Simulation summary

Within HSE06 on r²SCAN geometries, an O atom (bonded to 2 In, 1 Ga and 1 Zn; 2.67 Å from the defect) at interstitial H (charge -1; as H on metal; nearest metals Zn at 1.7 Å, Zn at 1.7 Å, In at 3.0 Å, In at 3.2 Å and Ga at 3.3 Å) in amorphous In-Ga-Zn oxide (In:Ga:Zn = 3:1:2) (remark: such values missed their lab check; a learned potential made the glass; the structure isn't a minimum in HSE06; usually not the lowest form at this charge; includes a lasting rearrangement of the glass) is found to have a ¹⁷O C_Q of 3.82 MHz. Within transition-state theory on ωB97M-V//PBE0-D3(BJ), the gas-phase reaction Cu(dmap)2 + NH3 → Cu(NH2)(dmap) + Hdmap (dmap: 1-dimethylamino-2-propoxo) (remark: not checked against measurements; the saddle lies below the separated products; the barrier from the reactants' complex may be much higher) is found to have a base-10 logarithm of the per-molecule reaction rate in s⁻¹ at 200 °C and p(co-reactant) = 100 Pa of -3.1, a base-10 logarithm of the per-molecule reaction rate in s⁻¹ at 300 °C and p(co-reactant) = 100 Pa of -2.2 and a base-10 logarithm of the per-molecule reaction rate in s⁻¹ at 400 °C and p(co-reactant) = 100 Pa of -1.6. Within PBE0-D3(BJ)//ωB97X-D3(BJ), the I⁻ + SnI⁺ ion-pair channel of gas-phase SnI$_{2}$ under electron impact (remark: not checked against measurements) is found to have a thermodynamic threshold energy at 0 K of 6.74 eV. the Σ5 (790)/(11 -3 0)[001] asymmetric tilt grain boundary in bcc W was studied in r²SCAN, where its maximum interstitial hole radius (hole center to nearest nucleus) equals 2.19 Å. A Ge atom (bonded to 2 Si at 2.38 to 2.40 Å and 2 Ge at 2.44 to 2.46 Å; 2.4 Å into the Si0.25Ge0.75 from the interface) in a stack of SiO$_{2}$ on unstrained Si$_{0.25}$Ge$_{0.75}$(001) was studied in HSE06 ΔSCF (remark: atoms' shifts narrowly missed their lab check; one small model of the interface; the alloy is an ordered stand-in), where its Ge 2p chemical shift from the average binding energy in the bulk-like region of the Si$_{0.25}$Ge$_{0.75}$ equals -0.15 eV. The bound vacancy–nitrogen pair in Co (space group Fm$\bar{3}$m) (ferromagnetic, equilibrium vacancy concentration, p(N$_{2}$) = 1 bar, assuming no compound formation) was studied in RPBE (remark: not checked against measurements), where its log10 of the nitrogen solubility (atoms per host atom) at 100 °C equals -30.7, its log10 of the nitrogen solubility (atoms per host atom) at 400 °C equals -18.7 and its log10 of the nitrogen solubility (atoms per host atom) at 800 °C equals -13.0. Within r²SCAN-D4//ωB97X-D3(BJ), the gas-phase reaction MoCp2 + SiH3OH → MoH(OSiH3)Cp2 (second reactant: a molecular model of a lone silanol, in its smallest model; surface modeled: silica) (remark: not checked against measurements) is found to have a H(products) − H(reactants) at 298 K of -124.8 kJ mol⁻¹. Within PBEsol ΔSCF on r²SCAN+rVV10 geometries, an O atom (in MoO2; bonded to Mo) of the adsorbed product of the step MoO2Cl* → MoO2* + Cl* (earlier: MoO2Cl2 dissociates at its bond to Cl) on adsorbate-free Cu(111) (adsorption density 1.14 nm⁻²) (remark: its lab check passed, but had no case like this; the product may have lower forms) is found to have an O 1s BE (vs. E$_{F}$, one-point calibration to experiment) of 529.39 eV. Within r²SCAN+rVV10, a Cl atom (bonded to Hf of the surface; accepting an H bond from O) of reacted SiH3Cl (split into SiH3 (on Hf and O) and Cl (on Hf)) on hydroxylated ($\bar{1}$11) surface of monoclinic HfO$_{2}$ with 2.3 terminal and 2.3 bridging OH groups per nm² (adsorption density 0.76 nm⁻²) (remark: other products may be lower) is found to have a d(Cl–Hf_surf) of 2.54 Å, a H-to-acceptor distance in the hydrogen bond received from oxygen of 2.13 Å and a height along the surface normal, measured from the adsorbate-free slab's topmost heavy atom of 0.8 Å. Within RPBE//rev-vdW-DF2, adsorbed BH$_{2}$F on Mo(321) (remark: the same calculation in rev-vdW-DF2 missed its lab check) is found to have an energy of adsorption (negative = exothermic) of -1.39 eV and a formation energy E$_{f}$ with respect to gaseous BH$_{3}$, HF and H$_{2}$ of -2.70 eV. NH$_{2}$ on the unhydroxylated clean wz-ZnO(10$\bar{1}$0) surface (0.75 intact molecules per nm²) was studied in r²SCAN+rVV10 (remark: a self-trapped state could be lower; the gap nearly closes, so it's sensitive to the cell and method), where its shortest bond from adsorbate N to surface Zn equals 2.02 Å and its largest N-H bond length change upon adsorption equals -0.012 Å. Within ωB97X-D3(BJ), gaseous MnCl(CO)⁻ (quartet, anion of: carbonylchloromanganese) (remark: the ion may have a lower form) is found to have a Hirshfeld charge of the manganese atom of 0.03 e, a Hirshfeld charge of the chlorine atom of -0.45 e, a CO ligand charge (Hirshfeld) of -0.58 e, a Hirshfeld spin density on Mn of 3.68, a Hirshfeld spin density on Cl of 0.07 and a spin population (Hirshfeld) of coordinated CO of -0.75. C$_\text{i}$ in α-Al$_{2}$O$_{3}$ (space group R$\bar{3}$c) (at the global minimum of its migration energy profile) was studied in GGA-PBEsol (remark: not checked against measurements), where its lowest of the three principal elastic dipole components, charge -2, Fermi level pinned to the VBM (positive = lattice dilation) equals 4.0 eV, its middle eigenvalue of the elastic dipole tensor, charge state -2, E$_{F}$ at the valence band maximum (positive for lattice expansion) equals 30.6 eV and its maximum principal elastic dipole, charge -2, E$_{F}$ − E$_{VBM}$ = 0 (positive for expansion) equals 35.6 eV. Within LAK on r²SCAN geometries, a Ga atom (bonded to 4 O at 1.80 to 1.87 Å) in low-density amorphous InGaZnO$_{4}$ (5.53 g/cm³) (defect-free quenched configuration #4) (remark: such values missed their lab check; a learned potential made the glass; the sign means little, as η is near 1) is found to have a ⁷¹Ga C_Q of -17.6 MHz. Within rev-vdW-DF2//r²SCAN+rVV10, AlMe3 adsorbed on bare rutile TiO2(110) (coverage 0.87 per nm², reacted: split into AlCH3 (on O) and C2H6 (unbound), 2 Al-C bonds opened and 1 C-C bond formed) (remark: not checked against measurements; depends on the slab's thickness; counts from the monomer, though the vapour can be largely dimers; other products may be lower) is found to have a reactive adsorption energy from the gas (negative if exothermic) of -3.25 eV. gaseous SeOBr2 (name: dibromooxoselenium) was studied in ωB97M-V//ωB97X-D3(BJ) (remark: not checked against measurements), where its VIE equals 10.46 eV, its adiabatic ionization potential equals 10.31 eV, its E(neutral) − E(anion) with both at the neutral equilibrium geometry equals 1.40 eV, its EA_adiab equals 2.98 eV and its vertical detachment energy (VDE) of the anion equals 4.63 eV.